{"compound": "4H-SiC", "space_group": "P63mc", "system": "(As_Si–Cl_C) defect complex", "method": "r2SCAN", "pairing energy for (As_Si-Cl_C)^••• from As_Si^• + Cl_C^•• (positive means attraction) [eV]": -0.48, "pairing energy for (As_Si-Cl_C)^•• from As_Si^• + Cl_C^• (positive means attraction) [eV]": 0.80, "pairing energy for (As_Si-Cl_C)^• from As_Si^• + Cl_C^× (positive means attraction) [eV]": 1.05, "pairing energy for (As_Si-Cl_C)^× from As_Si^• + Cl_C′ (positive means attraction) [eV]": 1.34}